Computed values

r2SCAN+rVV10 gives HfMn2Ni9 (space group I4/mmm) (I4/mmm order with 56% unlike pairs) a total magnetic moment per atom of 0.94 μB per atom.